Relaxed structures from a DFT study of Li on C's site in C (Fd-3m)

They can include metastable forms, forms that only their symmetry keeps from distorting, and reference structures, such as a clean host or a free molecule. Many lattices were held, and may come from another functional. Learned potentials proposed many of the starting structures, and made any amorphous part.

A supercell with the defect (215 C and 1 Li atoms, net moment 3 μB), relaxed in HSE06:
216
Lattice="0 0 10.6793 0 -10.6793 0 10.6793 0 0" pbc="T T T"
C 4.002 -10.231 0.446
C 7.565 -10.234 0.446
C 2.226 -8.456 0.447
C 9.343 -8.454 0.447
C 0.446 -6.675 0.445
C 7.568 -6.672 0.447
C 2.225 -4.893 0.447
C 5.787 -4.891 0.447
C 9.345 -4.895 0.446
C 0.443 -3.118 0.447
C 4.005 -3.115 0.446
C 7.564 -3.114 0.445
C 5.784 -1.334 0.443
C 9.341 -1.337 0.447
C 0.425 -10.235 0.465
C 5.803 -8.453 0.463
C 4.005 -6.654 0.465
C 2.223 -1.353 0.463
C 3.114 -9.344 1.336
C 6.683 -9.344 1.343
C 10.225 -9.345 1.344
C 1.335 -7.565 1.335
C 4.897 -7.561 1.341
C 8.455 -7.563 1.336
C 3.115 -5.775 1.344
C 6.675 -5.784 1.336
C 10.235 -5.785 1.335
C 1.334 -4.006 1.336
C 4.896 -4.004 1.335
C 8.455 -4.005 1.335
C 3.114 -2.233 1.342
C 6.674 -2.225 1.334
C 10.234 -2.225 1.335
C 1.332 -0.447 1.341
C 4.894 -0.444 1.334
C 8.454 -0.446 1.335
C 2.224 -10.235 2.226
C 5.786 -10.234 2.225
C 9.341 -10.235 2.229
C 0.444 -8.454 2.226
C 4.005 -8.454 2.226
C 7.568 -8.454 2.228
C 2.225 -6.673 2.226
C 5.787 -6.673 2.228
C 9.345 -6.674 2.225
C 0.445 -4.895 2.225
C 4.005 -4.891 2.229
C 7.565 -4.894 2.225
C 2.224 -3.118 2.228
C 5.786 -3.115 2.223
C 9.344 -3.115 2.225
C 0.443 -1.337 2.228
C 4.005 -1.336 2.225
C 7.565 -1.336 2.223
C 1.334 -9.344 3.115
C 4.896 -9.345 3.114
C 8.455 -9.345 3.114
C 3.115 -7.564 3.115
C 6.676 -7.564 3.116
C 10.233 -7.564 3.114
C 1.334 -5.784 3.114
C 4.896 -5.784 3.116
C 8.455 -5.785 3.115
C 3.115 -4.006 3.114
C 6.675 -4.005 3.114
C 10.234 -4.005 3.115
C 1.334 -2.226 3.115
C 4.896 -2.227 3.112
C 8.455 -2.225 3.114
C 3.115 -0.446 3.114
C 6.677 -0.447 3.112
C 10.234 -0.446 3.116
C 0.444 -10.234 4.004
C 4.006 -10.236 4.002
C 7.57 -10.236 3.999
C 2.224 -8.454 4.003
C 5.786 -8.455 4.003
C 9.341 -8.454 4.001
C 0.443 -6.673 4.002
C 4.005 -6.674 4.004
C 7.564 -6.674 4.005
C 2.224 -4.891 4.001
C 5.786 -4.896 4.005
C 9.344 -4.894 4.004
C 0.445 -3.114 4.005
C 4.006 -3.121 3.999
C 7.566 -3.116 4.004
C 2.225 -1.337 4.003
C 5.788 -1.339 3.998
C 9.346 -1.336 4.005
C 3.115 -9.345 4.893
C 6.686 -9.345 4.883
C 10.227 -9.344 4.887
C 1.332 -7.562 4.889
C 4.894 -7.566 4.895
C 8.454 -7.564 4.893
C 3.114 -5.777 4.887
C 6.674 -5.786 4.895
C 10.234 -5.784 4.894
C 1.334 -4.004 4.893
C 4.896 -4.008 4.892
C 8.455 -4.005 4.894
C 3.115 -2.237 4.883
C 6.677 -2.227 4.892
C 10.236 -2.225 4.895
C 4.9 -0.451 4.884
C 1.336 -0.444 4.895
C 8.457 -0.447 4.892
C 2.228 -10.232 5.783
C 5.81 -10.239 5.759
C 9.344 -10.235 5.783
C 0.427 -8.453 5.767
C 4.002 -8.458 5.783
C 7.566 -8.455 5.783
C 2.223 -6.657 5.767
C 5.784 -6.676 5.786
C 9.341 -6.673 5.783
C 0.443 -4.892 5.783
C 4.005 -4.895 5.783
C 7.565 -4.896 5.784
C 2.225 -3.117 5.783
C 5.788 -3.121 5.781
C 9.346 -3.115 5.784
C 4.01 -1.361 5.759
C 0.447 -1.334 5.786
C 7.571 -1.339 5.781
C 4.913 -9.353 6.656
C 1.324 -9.336 6.666
C 8.455 -9.345 6.674
C 3.106 -7.554 6.666
C 6.674 -7.566 6.675
C 10.228 -7.562 6.672
C 1.332 -5.779 6.672
C 4.894 -5.786 6.676
C 8.454 -5.784 6.674
C 3.115 -4.006 6.674
C 6.677 -4.008 6.673
C 10.234 -4.004 6.674
C 1.336 -2.224 6.675
C 4.9 -2.236 6.669
C 8.457 -2.227 6.673
C 3.124 -0.464 6.656
C 6.685 -0.451 6.669
C 10.235 -0.444 6.676
C 4.168 -10.398 7.401
C 2.099 -8.33 7.449
C 0.444 -10.232 7.567
C 7.568 -10.236 7.563
C 5.786 -8.458 7.567
C 9.343 -8.454 7.564
C 0.425 -6.655 7.564
C 4.002 -6.673 7.567
C 7.565 -6.674 7.565
C 2.224 -4.893 7.564
C 5.786 -4.895 7.564
C 9.341 -4.891 7.564
C 0.444 -3.116 7.565
C 4.006 -3.118 7.563
C 7.57 -3.121 7.563
C 5.81 -1.361 7.559
C 2.228 -1.337 7.567
C 9.344 -1.336 7.564
Li 3.165 -9.395 8.404
C 1.321 -7.551 8.447
C 4.913 -0.464 8.446
C 6.676 -9.345 8.454
C 10.234 -9.344 8.455
C 4.903 -7.554 8.463
C 8.454 -7.564 8.455
C 3.114 -5.784 8.455
C 6.683 -5.777 8.455
C 10.225 -5.776 8.454
C 1.334 -4.005 8.454
C 4.896 -4.006 8.454
C 8.455 -4.006 8.454
C 3.115 -2.226 8.454
C 6.686 -2.236 8.454
C 10.227 -2.233 8.455
C 1.324 -0.453 8.463
C 8.455 -0.446 8.454
C 5.786 -10.232 9.341
C 9.343 -10.235 9.345
C 0.443 -8.456 9.343
C 7.566 -8.454 9.345
C 2.226 -6.673 9.343
C 5.803 -6.656 9.346
C 9.343 -6.673 9.345
C 0.444 -4.893 9.345
C 4.005 -4.893 9.345
C 7.568 -4.891 9.345
C 2.224 -3.116 9.345
C 5.786 -3.116 9.344
C 9.341 -3.119 9.345
C 0.427 -1.353 9.346
C 4.002 -1.337 9.341
C 7.566 -1.337 9.344
C 2.1 -10.349 9.469
C 4.12 -8.329 9.47
C 1.322 -9.352 10.248
C 4.903 -9.336 10.245
C 8.454 -9.344 10.235
C 3.122 -7.551 10.248
C 6.68 -7.562 10.237
C 10.234 -7.565 10.234
C 1.335 -5.785 10.234
C 4.897 -5.778 10.238
C 8.455 -5.784 10.235
C 3.115 -4.005 10.235
C 6.676 -4.004 10.235
C 10.233 -4.006 10.235
C 1.332 -2.23 10.237
C 4.894 -2.224 10.233
C 8.454 -2.226 10.235
C 3.106 -0.453 10.245
C 6.674 -0.444 10.233
C 10.228 -0.447 10.237

A supercell with the defect (215 C and 1 Li atoms, net moment 1 μB), relaxed in HSE06:
216
Lattice="0 0 10.6793 0 -10.6793 0 10.6793 0 0" pbc="T T T"
C 4.002 -10.231 0.447
C 7.565 -10.234 0.445
C 2.225 -8.454 0.448
C 9.342 -8.454 0.447
C 0.445 -6.675 0.445
C 7.567 -6.673 0.447
C 2.224 -4.893 0.447
C 5.786 -4.892 0.447
C 9.345 -4.895 0.446
C 0.443 -3.117 0.447
C 4.005 -3.115 0.445
C 7.564 -3.115 0.445
C 5.783 -1.334 0.443
C 9.342 -1.336 0.447
C 0.425 -10.232 0.465
C 5.799 -8.453 0.461
C 4.003 -6.654 0.465
C 2.223 -1.35 0.461
C 3.113 -9.343 1.336
C 6.681 -9.344 1.342
C 10.225 -9.344 1.345
C 1.335 -7.564 1.336
C 4.896 -7.561 1.341
C 8.455 -7.563 1.336
C 3.115 -5.775 1.345
C 6.675 -5.784 1.336
C 10.234 -5.785 1.335
C 1.333 -4.005 1.336
C 4.896 -4.004 1.335
C 8.454 -4.005 1.335
C 3.114 -2.232 1.342
C 6.674 -2.225 1.333
C 10.234 -2.225 1.336
C 1.331 -0.446 1.341
C 4.893 -0.444 1.333
C 8.453 -0.446 1.335
C 2.224 -10.235 2.226
C 5.786 -10.235 2.224
C 9.341 -10.234 2.228
C 0.443 -8.454 2.227
C 4.005 -8.454 2.226
C 7.568 -8.454 2.228
C 2.224 -6.673 2.227
C 5.786 -6.673 2.227
C 9.345 -6.674 2.225
C 0.444 -4.895 2.225
C 4.005 -4.891 2.228
C 7.565 -4.895 2.225
C 2.224 -3.118 2.228
C 5.786 -3.115 2.223
C 9.345 -3.115 2.225
C 0.443 -1.336 2.228
C 4.005 -1.337 2.224
C 7.565 -1.336 2.223
C 1.334 -9.344 3.115
C 4.896 -9.345 3.114
C 8.455 -9.345 3.114
C 3.114 -7.564 3.115
C 6.676 -7.564 3.115
C 10.233 -7.563 3.115
C 1.333 -5.783 3.115
C 4.896 -5.784 3.116
C 8.454 -5.785 3.115
C 3.115 -4.006 3.114
C 6.675 -4.006 3.114
C 10.234 -4.005 3.115
C 1.334 -2.226 3.115
C 4.896 -2.228 3.111
C 8.456 -2.226 3.114
C 3.115 -0.446 3.114
C 6.678 -0.447 3.111
C 10.234 -0.446 3.116
C 0.445 -10.234 4.004
C 4.006 -10.236 4.001
C 7.572 -10.236 3.998
C 2.224 -8.454 4.004
C 5.787 -8.455 4.003
C 9.341 -8.454 4.002
C 0.443 -6.673 4.003
C 4.005 -6.674 4.004
C 7.564 -6.675 4.005
C 2.224 -4.892 4.002
C 5.786 -4.897 4.004
C 9.345 -4.895 4.004
C 0.445 -3.115 4.005
C 4.006 -3.122 3.998
C 7.567 -3.117 4.003
C 2.225 -1.337 4.003
C 5.79 -1.34 3.997
C 9.347 -1.336 4.004
C 3.115 -9.345 4.893
C 6.688 -9.345 4.881
C 10.228 -9.344 4.888
C 1.332 -7.562 4.891
C 4.894 -7.566 4.896
C 8.454 -7.564 4.894
C 3.114 -5.778 4.888
C 6.674 -5.786 4.895
C 10.234 -5.784 4.894
C 1.334 -4.004 4.894
C 4.896 -4.009 4.892
C 8.456 -4.006 4.894
C 3.116 -2.238 4.881
C 6.678 -2.228 4.891
C 10.236 -2.225 4.895
C 4.902 -0.452 4.881
C 1.337 -0.444 4.896
C 8.458 -0.447 4.892
C 2.229 -10.231 5.783
C 5.815 -10.241 5.754
C 9.345 -10.235 5.783
C 0.429 -8.453 5.77
C 4.001 -8.459 5.783
C 7.567 -8.455 5.783
C 2.223 -6.658 5.77
C 5.783 -6.676 5.786
C 9.342 -6.673 5.783
C 0.443 -4.892 5.783
C 4.005 -4.895 5.783
C 7.565 -4.897 5.784
C 2.225 -3.117 5.783
C 5.79 -3.123 5.78
C 9.347 -3.115 5.784
C 4.012 -1.365 5.755
C 0.447 -1.334 5.786
C 7.572 -1.34 5.78
C 4.918 -9.353 6.651
C 1.326 -9.335 6.671
C 8.456 -9.345 6.674
C 3.105 -7.555 6.671
C 6.673 -7.566 6.675
C 10.228 -7.561 6.673
C 1.331 -5.779 6.673
C 4.893 -5.786 6.676
C 8.453 -5.784 6.674
C 3.115 -4.006 6.674
C 6.678 -4.009 6.673
C 10.234 -4.004 6.674
C 1.337 -2.224 6.675
C 4.902 -2.239 6.668
C 8.458 -2.228 6.673
C 3.123 -0.469 6.651
C 6.688 -0.452 6.668
C 10.236 -0.444 6.676
C 4.196 -10.425 7.373
C 2.108 -8.337 7.47
C 0.444 -10.231 7.567
C 7.568 -10.236 7.563
C 5.786 -8.459 7.568
C 9.343 -8.454 7.564
C 0.425 -6.654 7.567
C 4.002 -6.673 7.567
C 7.565 -6.674 7.565
C 2.224 -4.893 7.564
C 5.786 -4.895 7.564
C 9.341 -4.891 7.565
C 0.445 -3.115 7.565
C 4.006 -3.119 7.563
C 7.572 -3.122 7.563
C 5.815 -1.365 7.558
C 2.229 -1.336 7.568
C 9.345 -1.337 7.564
Li 3.212 -9.445 8.357
C 1.32 -7.55 8.449
C 4.918 -0.468 8.446
C 6.676 -9.345 8.454
C 10.233 -9.343 8.456
C 4.898 -7.556 8.464
C 8.454 -7.564 8.455
C 3.113 -5.784 8.456
C 6.681 -5.778 8.455
C 10.225 -5.775 8.454
C 1.334 -4.004 8.455
C 4.896 -4.006 8.454
C 8.455 -4.006 8.454
C 3.115 -2.226 8.454
C 6.688 -2.238 8.454
C 10.228 -2.232 8.455
C 1.326 -0.448 8.464
C 8.456 -0.446 8.454
C 5.786 -10.231 9.34
C 9.343 -10.235 9.345
C 0.442 -8.454 9.345
C 7.566 -8.454 9.345
C 2.225 -6.671 9.345
C 5.799 -6.659 9.346
C 9.342 -6.673 9.345
C 0.443 -4.893 9.345
C 4.005 -4.893 9.345
C 7.568 -4.892 9.345
C 2.224 -3.116 9.345
C 5.787 -3.117 9.344
C 9.341 -3.118 9.345
C 0.429 -1.35 9.346
C 4.001 -1.336 9.34
C 7.567 -1.337 9.344
C 2.107 -10.329 9.463
C 4.099 -8.337 9.462
C 1.319 -9.35 10.25
C 4.898 -9.335 10.243
C 8.454 -9.344 10.235
C 6.678 -7.562 10.237
C 10.233 -7.564 10.235
C 3.12 -7.549 10.25
C 1.335 -5.784 10.235
C 4.896 -5.779 10.238
C 8.455 -5.783 10.236
C 3.114 -4.004 10.235
C 6.675 -4.004 10.235
C 10.233 -4.005 10.236
C 1.332 -2.229 10.237
C 4.894 -2.224 10.233
C 8.454 -2.226 10.235
C 3.105 -0.448 10.244
C 6.673 -0.444 10.233
C 10.228 -0.446 10.238
